r2SCAN+rVV10 predicts that 2L-NbFeTe4 has a normal stiffness of 52.9 GPa/nm, an interlayer shear stiffness of 19.3 GPa/nm and a vertical gap between the layers' outermost atomic centres of 2.78 Å. r2SCAN+rVV10 predicts that bilayer MnPS3 has a normal stiffness of 52.6 GPa/nm, an interlayer shear stiffness of 11.8 GPa/nm and a vertical gap between the layers' outermost atomic centres of 3.26 Å. r2SCAN+rVV10 predicts that 2L-PtI2 (remark: this method failed a lab check: normal stiffness) has a normal stiffness of 47.3 GPa/nm. r2SCAN+rVV10 predicts that 2L-MoNCl3 (remark: this method failed a lab check: normal stiffness) has a normal stiffness of 34.6 GPa/nm. r2SCAN+rVV10 gives bilayer GaGeTe a normal stiffness of 36.4 GPa/nm, an interlayer shear stiffness of 12.3 GPa/nm and a vertical gap between the layers' outermost atomic centres of 3.53 Å. r2SCAN+rVV10 gives 2L-Ta3SeI7 (remark: this method failed a lab check: normal stiffness) a normal stiffness of 51.0 GPa/nm. r2SCAN+rVV10 predicts that 2L-La2GeI2 (remark: this method failed a lab check: normal stiffness) has a normal stiffness of 29.2 GPa/nm. r2SCAN+rVV10 gives 2L-Co(OH)2 (remark: this method failed a lab check: normal stiffness) a normal stiffness of 176 GPa/nm.